Ru(0001), with a quarter layer of O in hcp hollows (2×2), recoil ejection of Ru from the surface, Ru given 8.108 eV along the outward surface normal, 9 Ru-Ru bonds to the rest of the surface, Δz = 1.23 Å below the highest atom, 1.01 nm² cell, 0 K, single run; r2SCAN molecular dynamics; force on ruthenium directed back towards the surface at 142.87 fs 0.63 eV/Å; force on ruthenium directed back towards the surface at 181.87 fs 0.28 eV/Å